Computed values

## Cr8GaGe3C4 in Pmm2
r2SCAN results
magnetic moment per atom: 0.07 Bohr magnetons per atom

## Cu2SnPS4F in P21/c, no. 14
r²SCAN+rVV10 results
magnetic moment per atom: 0.00 Bohr magnetons per atom